Computed values

At the PBEsol+D3 level, Ga2AlBN4 [P-42m] shows an average electron effective mass of 0.28 m_e.
According to r²SCAN, In8P7As [R3m] has an average electron effective mass of 0.06 m_e.
According to MS-PBEl, cubic perovskite CsMgCl3 [Pm-3m] has an average electron effective mass of 0.38 m_e.
At the PBEsol level, CsRbCd2P2 [P4mm] shows an average electron effective mass of 0.26 m_e.
According to r²SCAN, SnGe3Si6 [R3m] (remark: doubtful: the gap is so narrow that the bands may be inverted) has an average electron effective mass of 0.28 m_e.
At the HSE06 level, BeSiBiSb [Cc] shows an average electron effective mass of 0.30 m_e.
According to HSE06, Cu2InGaTe2Se2 [Fmm2] (remark: doubtful) has an average electron effective mass of 0.08 m_e.
At the r²SCAN level, AgAl2Te3I [Cm] (remark: doubtful) shows an average electron effective mass of 0.40 m_e.
According to PBEsol, NaInSeTe [R3m] has an average electron effective mass of 0.11 m_e.
According to r²SCAN, Cs2Rb2TeHI [Imm2] has an average electron effective mass of 0.49 m_e.
At the MS2 level, Tl2FBr [R-3m] shows an average electron effective mass of 0.31 m_e.
At the r²SCAN level, ZnHfS3 [R-3c] shows an average electron effective mass of 0.42 m_e.
At the PBEsol level, Ba3Br5Cl [Amm2] shows an average electron effective mass of 0.55 m_e.
At the PBEsol level, RbKSe [P42/mmc] shows an average electron effective mass of 0.31 m_e.
At the TASK level, KNaLiSb [R3m] shows an average electron effective mass of 0.30 m_e.
According to r²SCAN, Rb2Pt [Fm-3m] has an average electron effective mass of 0.63 m_e.